Simulation summary

| Formula | System | Functional | Remark | Core-level Ru 3d5/2 binding-energy shift (relative to the substrate's own line) [eV] | Initial-state part of the Ru 3d5/2 shift (relative to the substrate's own line) [eV] | Final-state (screening) part of the Ru 3d5/2 shift (relative to the substrate's own line) [eV] |
|---|---|---|---|---|---|---|
| pristine RuAl(110) | surface Ru atom (bonded to 6 Al and 4 Ru, and to 2 Cl of the adsorbate; 0.2 Å above the adsorbate-free surface's top heavy atom) beside reacted GeCl4 (split into ClGe (on Ru) and 3 × Cl (on Al and Ru)), adsorbed at a surface density of 1.00 × 10¹⁴ per cm² | r2SCAN ΔSCF on r2SCAN+rVV10 geometries | its lab check passed, but had no case like this; other products may be lower | 0.25 | 0.45 | -0.20 |